compound	symmetry	functional	energy of formation [eV per atom]
Co4SbAs3S4	P1	r2SCAN+rVV10	-0.5
ordered Al2CS0.5Se0.5	I-4	DFT (LDA)	-0.5